Crystal, System, Theory, Remark, Solute segregation energy with respect to its preferred site in bulk RuAl (negative = favourable) [eV]
interstitially C-doped asymmetric Σ75 52.2° (3 4̄ 0)/(2 1̄1 10) GB of CsCl-type RuAl, "stability rank 3 (of 125 sites, from the most stable down) by ML interatomic potential, 0.75 solute atoms per nm² of area", r²SCAN, not checked against measurements, -1.48